Calculated properties

r²SCAN gives δ-AuSn (space group P63/mmc) (remark: not checked against measurements) a ballistic-limit conductance per cross-sectional area, current crossing the (0001) plane of 0.680 ×10¹⁵ S/m², a ballistic-limit conductance per cross-sectional area, current crossing the (10-10) plane of 0.699 ×10¹⁵ S/m², a ballistic-limit conductance per cross-sectional area, current crossing the (11-20) plane of 0.712 ×10¹⁵ S/m², a ballistic-limit conductance per cross-sectional area, current crossing the (10-11) plane of 0.672 ×10¹⁵ S/m² and a ⟨G/A⟩ in the ballistic limit, averaged over all plane normals of 0.677 ×10¹⁵ S/m².